Calculated properties

crystal & space group & functional & result \\
\hline
orthorhombic NbCu$_2$Al$_6$ & Fmmm, No. 69 & GGA-PBEsol & density 4.747 g/cm³; mean distance to the nearest neighbour 2.596 Å; lattice constant a 4.356 Å; lattice constant b 9.226 Å; lattice constant c 13.30 Å; mean distance from the Cu site to its 14 nearest neighbours 2.871 Å \\
Ni6AgAuZn4 & I4/mmm & r²SCAN & density 10.34 g/cm³; mean distance to the nearest neighbour 2.482 Å; lattice constant a 3.970 Å; lattice constant c 18.73 Å; mean distance from the Ni site to its first shell of neighbours 2.648 Å \\